Computed values

one antimony atom on free-standing monolayer 1H-MoTe2 with one molybdenum vacancy by r2SCAN+rVV10 (remark: not checked against measurements; leaving the opening costs more) → barrier to pass through the sheet from its deepest site 2.10 eV
one Y atom on suspended single-layer 1H-MoSe2 with two adjacent Se2 double vacancies, each an empty column by rev-vdW-DF2 on r2SCAN+rVV10 geometries (remark: not checked against measurements; the highest hop lies on one face, not in the crossing; leaving the opening costs more) → barrier to pass through the sheet from its deepest site 0.78 eV
one Zn atom on free-standing monolayer GaSe with one Se vacancy in the upper face by rev-vdW-DF2 on r2SCAN+rVV10 geometries (remark: not checked against measurements; a lower state that displaces an atom of the sheet isn't counted) → barrier to pass through the sheet from its deepest site 1.05 eV
Ru adatom on free-standing 1H-phase MoS2 monolayer with three missing S columns about a single ring by RPBE on r2SCAN+rVV10 geometries (remark: not checked against measurements; assumes that the spin changes freely; leaving the opening costs more) → barrier to pass through the sheet from its deepest site 1.36 eV